Computed values

near-interface N–H complex (N on the Si site) in Si3N4/Si(001), located in Si, interface 1 at a distance of 2.1 Å
functional: r2SCAN
remark: one site in one model; includes a wider rearrangement of the stack; not checked against measurements
energy gained on binding H from an interstitial site 8.5 Å deep in the Si (positive if bound), with E_F at the Si valence-band maximum: 1.82 eV
BE vs. interstitial H at depth 8.5 Å in Si (E_F at Si midgap, positive = bound): 2.50 eV
H binding energy referenced to an interstitial site 8.5 Å inside the Si (Fermi energy at the CBM of Si, positive if favorable): 2.52 eV